cristobalite-type PNO (I212121), -1% biaxial strain in the (010) plane / DD-r2SCANH / computed lowest direct band-gap energy E_dir 8.904 eV
CuI (P-3m1) / RS-DDH / computed lowest direct band-gap energy E_dir 3.288 eV [experimental value: CuI (F-43m): band gap = 3.0 eV (approximate)]
Pb2MgS3 (P-3m1), on the lattice of Pb2CdS3 / DD-r2SCANH / computed lowest direct band-gap energy E_dir 1.647 eV
Ba3HfZrSnO9 (P3m1) / BLYP / computed lowest direct band-gap energy E_dir 3.746 eV
RbKS5 (Cm), at 1.5 GPa / HISS / computed lowest direct band-gap energy E_dir 2.921 eV
ZnCdSn2P2As2 (C2) / hybrid DFT (HSE06) / computed lowest direct band-gap energy E_dir 0.883 eV
AlB4As5 (R3m) / hybrid DFT (HSE06) / computed lowest direct band-gap energy E_dir 1.653 eV
La4Te3SeS3 (C2) / hybrid DFT (HSE06) / computed lowest direct band-gap energy E_dir 2.594 eV